{"formula": "orthorhombic WO₂F₂", "sg": "Cmcm, no. 63", "xc": "r2SCAN+rVV10", "remark": "without LO-TO splitting", "highest zone-center phonon frequency [cm⁻¹]": 834}
{"formula": "monoclinic Ba₂LaTaO₆", "sg": "C2/m, no. 12", "xc": "DFT (PBEsol)", "remark": "without LO-TO splitting", "highest zone-center phonon frequency [cm⁻¹]": 773}
{"formula": "hexagonal KGaSn", "sg": "P6₃/mmc, no. 194", "xc": "PET-MAD-S 1.6+D3(BJ) (machine-learned potential)", "remark": "without LO-TO splitting", "highest zone-center phonon frequency [cm⁻¹]": 235}
{"formula": "β-Y₂Si₂O₇", "sg": "C2/m, no. 12", "case": "+1.5% biaxial strain in the (100) plane", "xc": "r2SCAN+D3(BJ)", "remark": "without LO-TO splitting", "highest zone-center phonon frequency [cm⁻¹]": 1092}
{"formula": "trigonal Zr₂Pt₂Se₇Te", "sg": "P3m1, no. 156", "case": "+1% uniaxial strain along [1-100]", "xc": "r2SCAN+D3(BJ)", "remark": "without LO-TO splitting", "highest zone-center phonon frequency [cm⁻¹]": 261}
{"formula": "monoclinic NaLiSrBr₄", "sg": "Cm, no. 8", "case": "at 1 GPa", "xc": "DFT (PBEsol)", "remark": "without LO-TO splitting", "highest zone-center phonon frequency [cm⁻¹]": 269}
{"formula": "beta1-Cu3Al", "sg": "Fm-3m", "case": "+1% biaxial strain in the (111) plane", "xc": "r2SCAN meta-GGA", "remark": "without LO-TO splitting", "highest zone-center phonon frequency [cm⁻¹]": 303}
{"formula": "rhombohedral ordered In₀.₂Al₀.₈P", "sg": "R3m, no. 160", "case": "at 1.5 GPa", "xc": "DFT (PBEsol)", "remark": "without LO-TO splitting", "highest zone-center phonon frequency [cm⁻¹]": 474}